Calculations on gaseous CoCp(PMe3) (name: (cyclopentadienyl)(trimethylphosphine)cobalt) with ωB97M-V//ωB97X-D3(BJ) (remark: more diffuse functions might bind the anion more; the ion is at best metastable) yield a proportion of Co 3d character in the extra electron's orbital in the optimised anion structure of 59 %, a proportion of Co 4s character in the extra electron's orbital in the optimised anion structure of 16 %, a proportion of C 2p character in the extra electron's orbital in the optimised anion structure of 8 %, a proportion of P 3p character in the extra electron's orbital in the optimised anion structure of 6 %, a proportion of the additional electron's orbital in the relaxed negative ion not described by the free atoms' occupied shells of 9 % and a r_rms of the extra electron's orbital in the relaxed anion of 1.7 Å.